Simulation summary

r2SCAN+rVV10 predicts that Ag6Be3Sn2MoTe11Br (Cm) (remark: the magnetic order is undecided) has a magnetic moment per atom of 0.12 Bohr magnetons per atom.

r2SCAN+U gives Mg10Ni3O16 (C2/m) a magnetic moment per atom of 0.00 Bohr magnetons per atom.

r2SCAN+U predicts that Ba2YMoO6 (C2/m) has a magnetic moment per atom of 0.00 Bohr magnetons per atom.

r2SCAN+U predicts that Cu6SnO8 (Fm-3m) has a magnetic moment per atom of 0.00 Bohr magnetons per atom.

r2SCAN+U gives iron aluminate (Pm) a magnetic moment per atom of 0.00 Bohr magnetons per atom.

r²SCAN predicts that CsLa8Zn4Ge3AsO9 (P2_1/m) has a magnetic moment per atom of 0.00 Bohr magnetons per atom.

r2SCAN+rVV10 gives KLiSiB3 (R-3m) a magnetic moment per atom of 0.00 Bohr magnetons per atom.

r²SCAN predicts that HgCd3O4 (Pmn2_1) has a magnetic moment per atom of 0.00 Bohr magnetons per atom.

r²SCAN predicts that Mg3Zr2S5 (P6_3/mmc) has a magnetic moment per atom of 0.00 Bohr magnetons per atom.

HSE gives indium(I) bromide (Fm-3m) a magnetic moment per atom of 0.00 Bohr magnetons per atom.

r²SCAN gives Sc5Ti2B8C2H2 (R-3m) a magnetic moment per atom of 0.00 Bohr magnetons per atom.

vdW-DF-cx predicts that Bi3SbSe4S4 (Cm) has a magnetic moment per atom of 0.00 Bohr magnetons per atom.

r²SCAN gives CsSc3Ru2Sn (P4/nmm) a magnetic moment per atom of 0.00 Bohr magnetons per atom.

r²SCAN predicts that Ru(N2)2(CN)2 (Fmm2) has a magnetic moment per atom of 0.00 Bohr magnetons per atom.

r²SCAN predicts that Sc2Ti3C2N3 (I4/mmm) has a magnetic moment per atom of 0.00 Bohr magnetons per atom.

r²SCAN gives KHf3N4 (R3m) a magnetic moment per atom of 0.00 Bohr magnetons per atom.

r²SCAN predicts that SiSbAs (Pbam) has a magnetic moment per atom of 0.00 Bohr magnetons per atom.

revTPSS gives Rh2NbIn (I4/mmm) a magnetic moment per atom of 0.00 Bohr magnetons per atom.

r²SCAN gives Lu5Si3C (P6_3/mcm) a magnetic moment per atom of 0.00 Bohr magnetons per atom.

r²SCAN gives Ac5Si4 (P6/mmm) (remark: the magnetic order is undecided) a magnetic moment per atom of 0.06 Bohr magnetons per atom.

r²SCAN gives Pt3AsTe5 (P31m) a magnetic moment per atom of 0.00 Bohr magnetons per atom.

r²SCAN predicts that NaHf5Ta3Sb4S24 (P312) has a magnetic moment per atom of 0.00 Bohr magnetons per atom.

r²SCAN gives RuZn2H6 (Fm-3m) a magnetic moment per atom of 0.00 Bohr magnetons per atom.

r²SCAN gives Ac2AsSe (P4/mmm) a magnetic moment per atom of 0.00 Bohr magnetons per atom.